Formula & Symmetry & Functional & Electronic permittivity & Refractive index & Birefringence & Reflectance below the gap & Electronic polarisability [Å³ per formula unit] \\
\hline
MoSBr & F-43m & HSE06 hybrid DFT & 6.99 & 2.64 & 0.000 & 0.203 & 10.0 \\
CrCs$_{2}$H$_{4}$F$_{10}$ & P2$_{1}$/c & HSE06 hybrid DFT & 2.07 & 1.44 & 0.050 & 0.032 & 15.6 \\